Computed values

formula; space group; method; electron effective mass m* [m₀]
ordered Hf₀.₅Zr₀.₅O₂; Pmmn; GLLB-SC; 1.19